First-principles data

Task: estimate the r²SCAN result for an O atom (bonded to 3 Ga; 2.98 Å from the defect) at an O vacancy (charge 0; the missing O was bonded to 1 In, 1 Ga and 2 Zn; nearest metals Ga at 1.6 Å, Zn at 1.8 Å, In at 2.2 Å, Zn at 2.6 Å and Ga at 3.5 Å) in a-InGaZnO4 at a low density of 5.53 g/cm³ (remark: not checked against measurements; a learned potential made the glass; with the core hole its sign may differ).
Answer: initial-state ΔBE(O 1s) vs. the O mean in the defect-free film 0.20 eV and change in the atom's initial-state O 1s binding energy on introducing the defect -0.28 eV